## diamond (carbon), (110) surface plane, d_slab = 5.0 Å, hydrogen termination
GGA-PBE results
EA: 1.17 eV